Calculated properties

the BaPd₂SbSn(0 1 3) surface (P2₁/m) was studied in DFT-r2SCAN, where its surface energy equals 0.73 J/m2.

Sc5C (R-3m) was studied in r²SCAN+rVV10, where its bulk modulus equals 69 GPa.

ordered Mg₀.₇₅Hg₀.₂₅Te (I4̄2m) was studied in DFT-HSE06, where its computed band gap equals 2.24 eV.

Within DFT-r2SCAN, La₃O₆Sc (R3̄) (treated as non-magnetic) is found to have a volume of 16.5 Å³/atom.

AlNd₅Te₄ (I4/m) was studied in r²SCAN+rVV10, where its density equals 6.62 g/cm³, its energy above competing phases equals 8 meV/atom and its states at Fermi level equals 0.38 per eV per atom.

Within the study of doping limits (r²SCAN+rVV10, against HSE06's band edges), AgGaHg₂S₄ (I4̄2m) is found to have a n-type doping limit below the conduction-band bottom of -0.11 eV, a p-type doping limit above the valence-band top of 0.56 eV and a lower doping limit of -0.11 eV.

Within r²SCAN+rVV10, CuInSTe (Cc) is found to have a density of 5.61 g/cm³, an energy above competing phases of 23 meV/atom and a cohesive energy of 3.55 eV/atom.

Within DFT-r2SCAN, Cd₃IrO₆ (R3̄) is found to have a bulk modulus of 128 GPa.

Within derived from a search for surface states (r²SCAN), AlCu₂InS₄ (I4̄) (remark: may differ on a face or cut of like energy) is found to have a share of the crystal's semilocal gap that the face keeps of 100 %.

the ordered Sn₀.₅Si₀.₅Se(1 1 1) surface (Pmc2₁) was studied in r²SCAN+rVV10, where its surface energy equals 0.42 J/m2.

Nb4B3C2 (Cmcm) was studied in DFT-r2SCAN, where its bulk modulus equals 295 GPa.

YHfN2 (R-3m) was studied in DFT-r2SCAN, where its formation energy equals -1.98 eV/atom.

Within r²SCAN+rVV10, As₈Ga₃₁Sb₂₄Ti (P1) is found to have a density of 5.52 g/cm³, an energy above competing phases of 47 meV/atom and a cohesive energy of 3.21 eV/atom.

Cu₃MgSc₂ (P4/mmm) was studied in DFT-r2SCAN, where its computed band gap equals 0.00 eV.

Within DFT-r2SCAN, Y16VRh15 (Fm-3m) is found to have a magnetic moment of 0.00 μB/atom.

Cd₄Mg₁₁SnTe₁₆ (I4̄2m) was studied in HSEsol, where its computed band gap equals 1.51 eV.